At the LAK + Boltzmann transport with a constant relaxation time level, CaIn$_{2}$ in P6$_{3}$/mmc, hexagonal (r2SCAN structure) (remark: the same calculation in r2SCAN missed its lab check on Hall coefficients for a constant mean free path; the mean Hall coefficient's sign depends on the scattering that is assumed; so anisotropic that a polycrystal's value can lie far from the mean) shows a low-field Hall coefficient R$_{0}$ for H ∥ a at T = 295 K of 52.1 ×10⁻¹⁰ m³/C, a R$_{H}$ (ordinary, B → 0, B ∥ c, T = 295 K, negative if electron-like) of 19.1 ×10⁻¹⁰ m³/C and a directional mean of the ordinary Hall coefficient for ω$_{cτ}$ ≪ 1 at 295 K (R$_{H}$ < 0 for electrons) of 41.1 ×10⁻¹⁰ m³/C. At the r2SCAN+rVV10 level, the reaction GeCl2(g) → GeCl2* (addition to dangling bonds; the Ge atom bridges the two sites) at neighbouring atoms of two dimers in one row (bare Ge and bare Ge) on adsorbate-free Ge(001)-(2×1) (2.56 nm² cell) (remark: this method missed its lab check on barriers; no saddle was found; the barrier from the intact adsorbed state is unknown) shows an energy barrier measured from the start of the path of 0.00 eV. According to RPBE on r2SCAN geometries, the (111) γ-surface point halfway along 1/6[11-2] in a random fcc Al$_{0.917}$Si$_{0.083}$ alloy (without segregation) (remark: not checked against measurements) has a GSFE of 120 mJ/m². At the transition-state theory on rev-vdW-DF2//r2SCAN+rVV10 level, the reaction O-H* + Ru(tmm)(CO)3 → O-Ru(CO)3(tmm·H)* (Ru(tmm)(CO)3 = tricarbonyl(trimethylenemethane)ruthenium) at a full inhibitor layer of butylphosphonic acid (bound by BuPO3H2 + OH* → PC4H10O3* + H2O; 3.3 per nm²), less one molecule per cell, on amorphous HfO$_{2}$ film surface with an areal OH density of 6.7/nm² (1.19 nm² cell, gas at 10 Pa) (remark: not checked against measurements; a product has no bond to the surface, and might desorb; from a constrained structure, not a true saddle; one patch of a glass that a learned potential made; the product can fall back, so it assumes a further step that takes 1 s; the true top may be higher; with estimated vibrations) shows a log10 of the net turnover frequency in s⁻¹ at 150 °C, neglecting competing reactions of -11.1, a log10 of the net turnover frequency in s⁻¹ at 250 °C, neglecting competing reactions of -11.8 and a log10 of the net turnover frequency in s⁻¹ at 350 °C, neglecting competing reactions of -12.2. According to r2SCAN with HSE06 band edges, Co on Al's site in alpha-Al2O3 in R-3c (remark: this method missed its lab check on levels) has a zero-phonon energy for electron capture at a centre of charge +1 of 6.50 eV, a structural relaxation energy after a defect of charge +1 captures an electron of 0.88 eV, a mean phonon energy ħω for electron capture at q = +1 of 90 meV, a lower-bound estimate of the Huang–Rhys parameter S for electron trapping in charge state +1 of 9.8, a classical barrier for nonradiative electron capture in the +1 charge state of 8.98 eV and an emission FWHM at 300 K for electron capture in charge state +1 of 0.68 eV. According to r2SCAN-D4//ωB97X-D3(BJ), the gas-phase dissociative electron attachment e⁻ + SiF(NMe2)2 → Si(NMe2)2 + F⁻ (remark: not checked against measurements) has a 0 K thermochemical limit for the reaction of 1.60 eV. At the r2SCAN-D4//PBE0-D3(BJ) level, the gas-phase reaction GaMe2(OEt) → GaMe2(OH) + C2H4 (remark: not checked against measurements) shows a single-step barrier height in enthalpy at 298 K of 246.5 kJ/mol. According to hybrid DFT (HSE06), the point defect P$_{Al}$ in ordered In$_{0.125}$Al$_{0.875}$N in Cm, monoclinic (an ordered alloy, on the 2a site with 4 N neighbours at a mean 1.91 Å, with the pure elements as reservoirs) (remark: not checked against measurements) has a defect formation energy at mid-gap of 2.89 eV, a q minimizing the formation energy E$_{f}$(q) at E$_{F}$ = E$_{g}$/2 above the VBM of 2 e, a formation energy (charge +2, Fermi level at VBM) of -1.66 eV and a formation energy (charge 0, Fermi level at VBM) of 5.43 eV. According to PBEsol on rescaled r2SCAN geometries, an unsupported (001) film with a thickness of 0.21 nm, made of TiSi$_{2}$ in Fddd, orthorhombic (with a the shortest axis and c the longest, 1 atomic layer, 300 K, current along [1-10]) (remark: not checked against measurements) has a width-normalized ballistic conductance at ΔE$_{F}$ = -0.2 eV of 4.36 G₀/nm, a width-normalized ballistic conductance at ΔE$_{F}$ = -0.1 eV of 4.16 G₀/nm, a width-normalized ballistic conductance at ΔE$_{F}$ = +0.1 eV of 3.39 G₀/nm and a width-normalized ballistic conductance at ΔE$_{F}$ = +0.2 eV of 3.40 G₀/nm. At the RPBE on rescaled rev-vdW-DF2 geometries level, one chlorine atom incorporated on the nickel sublattice of NiSi at 5.0 Å below the Ni/Si-terminated (010) face (axes b < a < c) (remark: the same calculation in rev-vdW-DF2 missed its lab check on pure metals) shows a substitution energy with Cl referenced to HCl(g) − ½ H$_{2}$(g) and Ni to ferromagnetic bulk Ni of 5.63 eV. According to rev-vdW-DF2, BH on W(110) (1.14 nm² cell) has an E$_{form}$ per adsorbate (mean, 0.9 nm⁻², reference states BH$_{3}$(g), H$_{2}$(g)) of -1.94 eV, an E$_{form}$ per adsorbate (mean, 5.3 nm⁻², reference states BH$_{3}$(g), H$_{2}$(g)) of -2.15 eV, an E$_{form}$ per adsorbate (mean, 7.9 nm⁻², reference states BH$_{3}$(g), H$_{2}$(g)) of -2.08 eV, an E$_{form}$ per adsorbate (mean, 14.1 nm⁻², reference states BH$_{3}$(g), H$_{2}$(g)) of -2.01 eV, an E$_{form}$ per adsorbate (mean, 16.7 nm⁻², reference states BH$_{3}$(g), H$_{2}$(g)) of -1.87 eV and an E$_{form}$ per adsorbate (mean, 19.3 nm⁻², reference states BH$_{3}$(g), H$_{2}$(g)) of -1.75 eV. According to DFT (r2SCAN), wurtzite-type AlN with boron substituted on 4.17% of the cation sites ((0001) film at +1% biaxial strain, one quasi-random Al46B2N48 cell, single domain) (remark: the same calculation in r2SCAN+rVV10 missed its lab check) has an out-of-plane d$_{33}$,f of a substrate-clamped film of 4.48 pm/V.